First-principles data

Q: What does r²SCAN+rVV10 give for rhombohedral TlSbF6 (11-20) [R-3m]?
A: The surface energy γ is 0.2 J m-2.

Q: What does r2SCAN give for the (33-1) surface plane of monoclinic mercury cadmium sulfide (HgCd2S3) [Cc]?
A: The surface energy γ is 0.4 J m-2.

Q: What does r²SCAN+rVV10 give for the (102) surface plane of tetragonal copper indium telluride (CuIn5Te8) [P-4]?
A: The surface energy γ is 0.5 J m-2.

Q: What does r2SCAN give for the (0001) surface plane of trigonal Hf3OsCu2 intermetallic [P-3m1]?
A: The surface energy γ is 1.9 J m-2.

Q: What does r2SCAN give for the (010) surface of ScTi4N5 [Immm]?
A: The surface energy γ is 1.4 J m-2.

Task: estimate the r2SCAN result for monoclinic Cu2In2Se3S (11-1) [C2].
Answer: surface energy γ 0.4 J m-2

Task: estimate the r2SCAN result for the (001) surface plane of orthorhombic barium zinc antimonide (BaZnSb2) [Pnma] (remark: perhaps lowered by a distortion).
Answer: surface energy γ 0.5 J m-2

Q: What does r2SCAN give for the (001) surface plane of orthorhombic bismuth vanadium oxide (Bi24V2O41) [P222]?
A: The surface energy γ is 0.6 J m-2.